Computed values

compound	symmetry	system	functional	remark	surface energy γ [J m⁻²]
NbTi2SiC4	P3m1	(11-20) surface, 6.5 Å film	optB88-vdW	doubtful: it includes the strain energy of another functional's geometry	2.1
magnesium silicide	No. 62	(001) surface plane, film 4.0 angstroms in thickness	PBEsol	-	0.8
ScZr5N6	No. 12	(010) surface plane, film 14.5 angstroms in thickness	r2SCAN	-	3.0
Pt2GeSn	No. 59	(100) surface plane, film 11.9 angstroms in thickness	r2SCAN	-	1.1
V6Ga2C	No. 139	(101) surface plane, film 8.8 angstroms in thickness	r2SCAN+SOC	doubtful: it includes the strain energy of another functional's geometry	2.4
PdNi3	No. 166	(11-20) surface plane, film 5.1 angstroms in thickness	MEAM (force field)	-	1.8
La4SnSe3	I4/mmm	(100) surface, 15.4 Å film	HSE06	doubtful: it includes the strain energy of another functional's geometry	0.5
Mg2RuH6	No. 225	(111) surface plane, film 11.4 angstroms in thickness	PET-MAD-S 1.6 (machine-learned potential)	-	0.6
Cs2SrZn2Se4	No. 12	(010) surface plane, film 8.5 angstroms in thickness	WC	doubtful: it includes the strain energy of another functional's geometry	0.5
CaPdIn2	Cmcm	(001) surface, 15.5 Å film	vdW-DF3-opt1	doubtful: it includes the strain energy of another functional's geometry	1.2
MgY2Au	No. 123	(110) surface plane, film 5.2 angstroms in thickness	AM05	doubtful: it includes the strain energy of another functional's geometry	1.2
Y3NbRu4	No. 123	(110) surface plane, film 11.6 angstroms in thickness	r2SCAN	-	1.7
BaAg2SiSe2Te2	No. 5	(100) surface plane, film 14.7 angstroms in thickness	PBEsol	-	0.2
Zr6NO2	No. 58	(001) surface plane, film 14.6 angstroms in thickness	HSE06	doubtful: it includes the strain energy of another functional's geometry	1.8
copper gallium telluride	No. 156	(11-20) surface plane, film 4.2 angstroms in thickness	LDA	doubtful: it includes the strain energy of another functional's geometry	0.4
La2Se3	R-3c	(0001) surface, 9.8 Å film	HSE06	-	0.3
triiron boride	No. 62	(010) surface plane, film 16.3 angstroms in thickness	GAM	doubtful: it includes the strain energy of another functional's geometry	3.1
HfTi3C2N2	No. 99	(110) surface plane, film 10.9 angstroms in thickness	SevenNet-l3i5 (machine-learned potential)	-	1.5
BaMg2AuSi	I4mm	(100) surface, 9.1 Å film	HSE06	doubtful: it includes the strain energy of another functional's geometry	0.9
In2Au2Sn	No. 164	(10-11) surface plane, film 10.1 angstroms in thickness	rev-vdW-DF2	doubtful: it includes the strain energy of another functional's geometry	0.7
Zr3FeCu	No. 12	(100) surface plane, film 11.8 angstroms in thickness	HSE03	doubtful: it includes the strain energy of another functional's geometry	1.8
K2HgCl4	No. 12	(001) surface plane, film 20.6 angstroms in thickness	r2SCAN	-	0.1
V2Ir3Zn	No. 123	(101) surface plane, film 10.7 angstroms in thickness	r2SCAN	-	2.6
Pt4Ag	No. 12	(001) surface plane, film 12.0 angstroms in thickness	PET-OMat-S (machine-learned potential)	-	1.9
VGa3	No. 139	(100) surface plane, film 3.7 angstroms in thickness	LDA	doubtful: it includes the strain energy of another functional's geometry	1.9
Mg2Pd2In3	C2/m	(100) surface, 13.7 Å film	MACE-MPA-0 (machine-learned potential)	-	0.7
B5N4P	No. 82	(100) surface plane, film 6.0 angstroms in thickness	mBEEF	doubtful: it includes the strain energy of another functional's geometry	2.7
Y4Zn3Sn	R-3m	(10-10) surface, 5.8 Å film	WC	doubtful: it includes the strain energy of another functional's geometry	1.4
TaMoO4	No. 109	(110) surface plane, film 4.9 angstroms in thickness	PBEsol	-	1.5
ScInSe2	No. 166	(11-20) surface plane, film 9.6 angstroms in thickness	PBEsol	-	0.6
HfZrMoZn	No. 216	(110) surface plane, film 4.7 angstroms in thickness	r2SCAN	-	1.9
NiCuSb2	No. 164	(10-10) surface plane, film 14.0 angstroms in thickness	LDA	-	0.9